Simulation summary

cubic barium tin oxide (space group No. 221), cleavage along the (100) plane, perovskite (cubic), layer spacing 2.07 Å at the cut, mixed Ba–O and Sn–O terminations on the two sides by r²SCAN+rVV10 on r²SCAN geometries (remark: not checked against measurements) -> ideal cleavage strength (rigid separation, estimated at the opening where the r2SCAN stress peaks) 20.2 GPa